Formula  Case  Theory  Remark  Relative energy with respect to the ferroelectric Pca2_1 film [meV per formula unit]
tetragonal (P42/nmc) Hf0.5Zr0.5O2 with Sc on 12.5% of the cation sites and compensating vacancies on 3.12% of the O sites  clamped to the polar phase's (001) plane at 0% biaxial strain, in its own lowest orientation, one quasi-random Hf14Zr14Sc4O62 cell  DFT-LDA  the same calculation in r2SCAN+rVV10 missed its lab check  -1.4
Ba-substituted Pbca Hf$_{0.5}$Zr$_{0.5}$O$_2$ (antipolar orthorhombic), Ba/(all cations) = 3.12%, compensating O vacancy site fraction = 1.56%  coherent with the (111) plane of the polar phase at +1% biaxial strain, in its own most stable orientation, one SQS supercell (Zr$_{16}$Hf$_{15}$BaO$_{63}$)  HSE06 on r2SCAN+rVV10 geometries  not checked against measurements  -7.3
Be-doped orthorhombic Pbcn HfO$_2$ with 3.12% of cation sites doped and charge-compensating O vacancies on 1.56% of O sites  coherent with the (111) plane of the polar phase at +2% biaxial strain, in its own most stable orientation, one SQS supercell (Hf$_{31}$BeO$_{63}$)  r2SCAN+rVV10  not checked against measurements  47.3
polar orthorhombic (Pca21) Hf$_{0.5}$Zr$_{0.5}$O$_2$ with Ba on 6.25% of the cation sites and compensating vacancies on 3.12% of the O sites  coherent with the (001) plane of the polar phase at +2% biaxial strain, in its own most stable orientation, one SQS supercell (Hf$_{15}$Zr$_{15}$Ba$_2$O$_{62}$)  HSE06 on r2SCAN+rVV10 geometries  not checked against measurements  -13.7